Formula, System, Functional, Hole effective mass (harmonic mean over directions) [mₑ]
Ruddlesden-Popper Sr₂ZrO₄, at 4 GPa, GGA-PBEsol, 1.465